crystal & symmetry & case & theory & result \\
\hline
(001) ordered Zr0.5Ti0.5O2 surface & P2_1 & 5.1 Å film & GGA-PBE & mean distance to the nearest neighbour 1.942 Å; distance between the film's outermost nuclei 4.418 Å; shortest distance between two atoms 1.904 Å \\
(010) Rh2Sn surface & Pnma & 6.3 Å film & r²SCAN & computed band gap 0.00 eV \\